Simulation summary

Hf3Te2 (I4/mmm), (001)-plane biaxial strain: +1.5% / rVV10 / atomic volume 26.2 Å^3/atom
Tl2CaGeS4 (I-42m) / PET-MAD-S 1.6 (machine-learned potential) / ΔEf -0.96 eV atom⁻¹
Y3Hf2ZrP6 (C2/m) / vdW-DF-cx / electronic density of states near the Fermi level (within about 0.4 eV) 0.359 states/eV per atom
ordered Mg0.5Zn0.5O (P3m1), (0001)-plane biaxial strain: -1% / DFT (LDA) / ΔE vs. the undeformed cell 1.350 meV per atom / average of the two in-plane principal stresses (tension taken as positive) -1.936 GPa